DFT results

Cs<sub>3</sub>V<sub>2</sub>Br<sub>9</sub> in No. 194, 300 K / r2SCAN+U+rVV10 / lattice component of thermal conductivity (κ<sub>l</sub>): 0.42 W/(m·K) / κ<sub>lat</sub> without phonon-isotope scattering: 0.42 W/(m·K) / lattice thermal conductivity at a crystallite size of 100 nm: 0.38 W/(m·K) / thermal diffusivity of the lattice: 0.34 mm²/s / C<sub>V</sub>: 1.23 MJ/(m³ K) / heat-capacity-weighted mean anharmonic linewidth relative to frequency (%): 4.8